Simulation summary

clean Si(001)-2×1, reaction GeH3CH3(g) → GeH2CH3* + H* (dissociative adsorption) at facing atoms of two dimer rows (bare Si and bare Si), 2.36 nm² cell; RPBE//r2SCAN+rVV10 (remark: not checked against measurements; a state with two lone dangling bonds may have a lower, spin-polarized form); E(product) − E(separated reactants) -1.37 eV
amorphous Si3N4 surface with 4.3 F/nm² and 4.3 NH/nm², etch step H(g) → H (on the site's neighbour N), with none of the surface's bonds parted (the first reaction of H• near the Si-N back bond (to *NH) of (*N)2(*NH)SiF), near the site: one N that starts bonded to H at 1.01, Si at 1.69 and Si at 1.71 Å, 1.16 nm² cell; rev-vdW-DF2//r2SCAN+rVV10 (remark: not checked against measurements; its edge-sharing tetrahedra may be unusually reactive; one patch of a glass that a learned potential made; one site of one small amorphous model; the surface is metastable, as it has a lower form); energy change on forming the product from the separated reactants -0.83 eV
otherwise clean Ge(001)-2×1, reaction GeH3* → GeH2* + H* (decomposition of an adsorbed fragment; the group's H moves to a surface Ge atom that is three or more bonds from its site) at the two atoms of one dimer (Ge-GeH3 and Ge-H), 2.56 nm² cell; HSE06-D3(BJ)//r2SCAN+rVV10 (remark: not checked against measurements); reaction energy, E(products) − E(reactants) 0.58 eV; E_rxn to the product, at the best site located -0.35 eV
Si3H8(ad) → SiH3SiH2SiH2(ad) + H(ad) on RuSi(110) (CsCl prototype, Ru/Si-terminated) with PF3 precoverage 3.1 nm⁻², periodic surface cell of 0.97 square nanometres; r2SCAN+rVV10//rev-vdW-DF2 (remark: not checked against measurements; an adsorbate has partly split; it may split as it lands); ΔrE for separately adsorbed species -0.41 eV
reaction Rh(acac)(cod)* + O* → Rh(cod)* + CH3C(O)2CHC(CH3)O* on Rh(211), acac: acetylacetonate, cod: 1,5-cyclooctadiene; RPBE//rev-vdW-DF2 (remark: this method puts whole depositions too far uphill); ΔrE for separately adsorbed species 0.30 eV
HI(ads) → H(ads) + I(ads) over Ru(0001) at 2.9 nm⁻² CH2CHCH2 precoverage, periodic surface cell of 1.02 square nanometres; RPBE//rev-vdW-DF2 (remark: not checked against measurements); ΔrE for separately adsorbed species -2.28 eV
x = 1.5 composition of a-SiOₓ modeled by Si44O66, reaction Si-Si + H2 → Si-H + H-Si of one molecule with one Si-Si bond, at one 2.41 Å bond picked as typical, with the attacked Si bonded to 4 Si, and the leaving Si to 2 O and 2 Si at angles of 102°, 110° and 118° to the bond; rev-vdW-DF2 on r2SCAN+rVV10 geometries (remark: the same calculation in r2SCAN+rVV10 missed its lab check on reaction energies; the glass is a bond-switching model); E(product) − E(empty glass) − E(free molecule) 0.67 eV
SiCH3* + H* → CH4* + Si* step on the Co/Si-terminated (110) facet of CoSi2; optB88-vdW//rev-vdW-DF2 (remark: not checked against measurements); ΔrE for separately adsorbed species 0.41 eV
surface dissociation step HfHCl2* + * → HfCl2* + H* on Hf/N-terminated HfN(100); r2SCAN+rVV10//rev-vdW-DF2 (remark: this method puts whole depositions too far uphill); ΔrE for separately adsorbed species 0.29 eV
reaction Zr(N(CH3)2)3(Cp)* → Zr(cyclo[CCHCHCHCH])(N(CH3)2)3* + H* on Al-terminated D023-ZrAl3(110); RPBE//rev-vdW-DF2 (remark: this method puts whole depositions too far uphill); ΔrE for separately adsorbed species -0.34 eV
a-SiCN:H (21 at.% H, Si46N32C26H28), reaction Si-H + HBr → Si-Br + H2 of one molecule with one Si-H bond, single typical site, bond length 1.49 Å, target Si coordination: 1 H, 1 N, 2 C, leaving H coordination: 1 Si; r2SCAN on r2SCAN+rVV10 geometries (remark: the same calculation in r2SCAN+rVV10 missed its lab check on reaction energies; the glass is a bond-switching model; this glass's gap and easiest reactions may be those of defects); reaction energy ΔE (from the isolated molecule and bare glass, byproduct released as gas, negative if favorable) -0.41 eV
hydroxylated bixbyite In2O3(111), with 3.4 bridging OH per nm², reaction OH* + HCOOH → O2CH* + H2O (surface group's replacement), 1.78 nm² cell; RPBE//r2SCAN+rVV10 (remark: not checked against measurements); reaction energy at the most stable site found, from separated reactants to separated products -0.51 eV